Computed values

| Formula | Space group | System | Method | Result |
|---|---|---|---|---|
| BS2 | P21/c | C_B center (site 2 of 2), 1-in-8 replacement | DSH | computed largest spacing between adjacent energy levels near the Fermi level 2.635 eV; computed HOMO-LUMO gap 2.635 eV; total spin moment per cell 1 Bohr magnetons; largest local magnetic moment (spin contribution) 0.243 Bohr magnetons |
| Nb4AlC2P | P-6m2 | - | SevenNet-0 (machine-learned potential) | polycrystalline shear modulus in the Voigt-Reuss-Hill approximation 62.03 GPa; Young's modulus (Voigt–Reuss–Hill average) 165.5 GPa; elastic modulus C11 221.8 GPa; elastic modulus C12 106.9 GPa; elastic modulus C13 144.5 GPa; elastic modulus C33 301.4 GPa |
| TiTaSn | - | (001) film, about 7 Å thick, with Pb for the outermost Sn | DFT-HSE06 | density of electronic states g(E) within roughly 0.2 eV on either side of the Fermi level 0.507 states/eV per atom |
| BaB2PbO6 | R-3 | P_O center, 1-in-24 replacement | DFT-HSE06 | substitutional energy 5.46 eV |
| Mg3HfTi2N6 | C2/m | (010) surface, 13.8 Å film | optB88-vdW | computed energy band gap 0.73 eV |
| Ba4PI5 | C2/m | (100) surface plane, 10.1-Å-thick slab | HSE12s | electron affinity 2.64 eV |
| ordered Ta2W0.5Mo0.5 | - | (110) film, ~9 Å thick | rev-vdW-DF2 | density of electronic states g(E) within roughly 0.2 eV on either side of the Fermi level 0.882 states/eV per atom |
| Au2Al | - | (110) film, roughly 8 Å in thickness, outermost Al sites occupied by Ga | DFT-PBEsol | E_vac − EF 4.69 eV |